* Al3TiN4 [I4/mmm, tetragonal], (100) facet, 10.3 Å thin film: PET-OMAD-S (machine-learned potential) specific surface energy 1.34 J m-2
* AlAgLa4 [P4/mmm, tetragonal], (110) facet, 10.9 Å thin film: PBEsol specific surface energy 0.87 J m-2
* ScLuY2O6 [P-6m2, hexagonal], (11-20) facet, 7.2 Å thin film: MACE-MPA-0 (machine-learned potential) specific surface energy 1.16 J m-2
* CoSi (cobalt monosilicide) [Pnma, orthorhombic], (100) facet, 7.9 Å thin film: r2SCAN specific surface energy 2.78 J m-2
* KSrBr3 [Cmcm], (110) surface, 12.6 Å film: MS-B86bl (remark: doubtful: it includes the strain energy of another functional's geometry) specific surface energy 0.21 J m-2
* RhMg2 [I4/mmm, tetragonal], (110) facet, 4.5 Å thin film: r2SCAN specific surface energy 1.42 J m-2
* GaRhLa2 [P2_1/m, monoclinic], (010) facet, 3.9 Å thin film: PET-OMAD-S (machine-learned potential) specific surface energy 0.89 J m-2
* In3CuRh2La3 [P-62m, hexagonal], (10-10) facet, 19.5 Å thin film: HSE06 (remark: doubtful: it includes the strain energy of another functional's geometry) specific surface energy 1.02 J m-2
* InPt2Sr2 [C2/c, monoclinic], (100) facet, 14.9 Å thin film: r2SCAN specific surface energy 0.86 J m-2
* Pd5Ti2 [C2/c, monoclinic], (001) facet, 10.6 Å thin film: MEAM (force field) specific surface energy 2.48 J m-2
* MgBa5 [C2/m, monoclinic], (100) facet, 13.6 Å thin film: r2SCAN specific surface energy 0.32 J m-2
* Zn3Cd2S4Se [Imm2, orthorhombic], (010) facet, 7.9 Å thin film: r2SCAN specific surface energy 0.46 J m-2